Computed values

| Compound | System | Method | Remark | Result |
|---|---|---|---|---|
| gaseous LuF3 | name: lutetium trifluoride | ωB97M-V without VV10//ωB97X-D3(BJ) | - | dipole moment 0.32 D |
| gaseous IrH(SiH3)(hfac)(CO) | hfac: hexafluoroacetylacetonate | ωB97X-D3(BJ) | - | dipole moment 0.36 D |
| gaseous AlCl | name: aluminium monochloride | ωB97M-V without VV10//ωB97X-D3(BJ) | - | dipole moment 1.80 D |
| an isolated pair of neutral Ca and Ti atoms | lowest electronic state found, positive if the Ti end is positive | scalar-relativistic r²SCAN | - | net electric dipole at a pair distance of 0.2 Å -1.34 D; net electric dipole at a pair distance of 0.25 Å -1.64 D; net electric dipole at a pair distance of 0.3 Å -1.82 D; net electric dipole at a pair distance of 0.35 Å -1.26 D; net electric dipole at a pair distance of 0.4 Å 0.37 D; net electric dipole at a pair distance of 0.45 Å 1.07 D |
| gaseous Rh(acac)(C2H4) | name: (acetylacetonato)(ethylene)rhodium | ωB97M-V without VV10//ωB97X-D3(BJ) | - | dipole moment 1.58 D |
| gaseous [Ga(vinyl)Cl2]2 | - | PBE0-D3(BJ) | - | dipole moment 0.00 D; HOMO level -8.51 eV; computed E_gap (HOMO-LUMO) 7.14 eV; E_ZPE 237.3 kJ mol⁻¹; S°_298 540 J/(mol K); ω of the strongest IR band (harmonic) 298 cm⁻¹ |
| gaseous HfC10H27N3Si, the monomer of Hf2(C6H15NSi)2(NMe2)4 (C6H15NSi has SMILES CC(C)(C)[Si](C)(C)[N-2]) | from the crystal with space group P21/c, 2 formula units per primitive cell | rev-vdW-DF2 | - | dipole moment 5.32 D |
| gaseous BaI2 | - | PBE0-D3(BJ) | - | dipole moment 6.61 D; HOMO level -6.83 eV; computed E_gap (HOMO-LUMO) 4.75 eV; E_ZPE 1.9 kJ mol⁻¹; S°_298 351 J/(mol K); ω of the strongest IR band (harmonic) 167 cm⁻¹ |
| an isolated pair of neutral Al and Os atoms | lowest electronic state found, positive if the Os end is positive | scalar-relativistic r²SCAN | - | net electric dipole at a pair distance of 1.2 Å 1.69 D; net electric dipole at a pair distance of 1.3 Å 1.01 D; net electric dipole at a pair distance of 1.4 Å 0.18 D; net electric dipole at a pair distance of 1.5 Å -0.20 D; net electric dipole at a pair distance of 1.6 Å -0.28 D; net electric dipole at a pair distance of 1.8 Å 0.23 D |
| isolated neutral Ar–Kr diatomic system | sign convention: + for a positive Kr end, state: lowest found | scalar-relativistic r²SCAN | - | net electric dipole at a pair distance of 1.1 Å 0.20 D; net electric dipole at a pair distance of 1.2 Å 0.52 D; net electric dipole at a pair distance of 1.3 Å 0.69 D; net electric dipole at a pair distance of 1.4 Å -0.85 D; net electric dipole at a pair distance of 1.5 Å 0.04 D; net electric dipole at a pair distance of 1.6 Å -0.89 D |
| gaseous GeCl2(OH)2 | - | PBE0-D3(BJ) | - | dipole moment 0.70 D; HOMO level -9.41 eV; computed E_gap (HOMO-LUMO) 7.90 eV; E_ZPE 80.0 kJ mol⁻¹; S°_298 370 J/(mol K); ω of the strongest IR band (harmonic) 3897 cm⁻¹ |
| gaseous Ti(MeCp)Cl3 | - | PBE0-D3(BJ) | - | dipole moment 4.73 D; HOMO level -7.66 eV; computed E_gap (HOMO-LUMO) 4.90 eV; E_ZPE 308.2 kJ mol⁻¹; S°_298 448 J/(mol K); ω of the strongest IR band (harmonic) 446 cm⁻¹ |
| gaseous Mo(SiCl2F)F5 | - | ωB97X-D3(BJ) | a species has a lower, rearranged form | dipole moment 1.39 D |
| gaseous WO2Me2 | - | PBE0-D3(BJ) | - | dipole moment 3.85 D; HOMO level -8.76 eV; computed E_gap (HOMO-LUMO) 6.38 eV; E_ZPE 201.7 kJ mol⁻¹; S°_298 364 J/(mol K); ω of the strongest IR band (harmonic) 1017 cm⁻¹ |
| gaseous Mo(SiH3)F4 | - | ωB97X-D3(BJ) | - | dipole moment 1.79 D |
| gaseous B(OiPr)3 | - | PBE0-D3(BJ) | - | dipole moment 0.06 D; HOMO level -7.90 eV; computed E_gap (HOMO-LUMO) 7.71 eV; E_ZPE 793.7 kJ mol⁻¹; S°_298 528 J/(mol K); ω of the strongest IR band (harmonic) 1442 cm⁻¹ |
| gaseous Rh(CH3C(O)CHC(CH2)O)(acac)2 | acac: acetylacetonate | ωB97X-D3(BJ) | - | dipole moment 0.38 D |
| an isolated pair of neutral F and Cr atoms | lowest electronic state found, positive if the Cr end is positive | scalar-relativistic r²SCAN | - | net electric dipole at a pair distance of 1.5 Å 1.50 D |
| gaseous PCl2 | name: phosphorus dichloride | ωB97M-V without VV10//ωB97X-D3(BJ) | - | dipole moment 0.66 D |
| gaseous Co(C8H17N4)2 (C8H17N4 has SMILES CN(C)N=CC=N[N-]C(C)(C)C) | from the crystal with space group P-1, 2 formula units per primitive cell | rev-vdW-DF2 | - | dipole moment 4.03 D; average cobalt–nitrogen bond length 1.936 Å |
| an isolated pair of neutral Re and Pt atoms | lowest electronic state found, positive if the Pt end is positive | scalar-relativistic r²SCAN | - | net electric dipole at a pair distance of 1.6 Å 0.79 D; net electric dipole at a pair distance of 1.8 Å -0.84 D; net electric dipole at a pair distance of 2 Å -1.28 D; net electric dipole at a pair distance of 2.2 Å -1.87 D |
| gaseous RhH(SiHCl2)Cl(CO) | - | ωB97X-D3(BJ) | - | dipole moment 2.65 D |
| gaseous Cu(NHMe) | name: (methylamido)copper | ωB97M-V without VV10//ωB97X-D3(BJ) | - | dipole moment 2.88 D |
| gaseous GaEt3(NMe3) | - | PBE0-D3(BJ) | - | dipole moment 4.17 D; HOMO level -6.22 eV; computed E_gap (HOMO-LUMO) 5.83 eV; E_ZPE 833.6 kJ mol⁻¹; S°_298 558 J/(mol K); ω of the strongest IR band (harmonic) 3017 cm⁻¹ |